We ran r2SCAN ΔSCF on r2SCAN+rVV10 geometries on a surface Hf atom (bonded to 6 O; 0.9 Å below the adsorbate-free surface's top heavy atom) beside intact adsorbed SiF4 on clean m-HfO2(001) (adsorption density 0.95 nm⁻²) (remark: its lab check passed, but had no case like this; the surface is metastable, as it has a lower form; its calibration, in a metal, may not carry over; at best metastable, as a reacted form is lower; a bond of the surface opens; less sure for a transition metal in a compound) and found that its Hf 4f7/2 BE (vs. E_vac of the adsorbate-free surface, one-point calibration to experiment) is 22.24 eV.